First-principles data

With GAM, we obtain for a sheet of Hf2ZrSn2S10 [Cm] (2 layers) an electron affinity of 5.61 eV.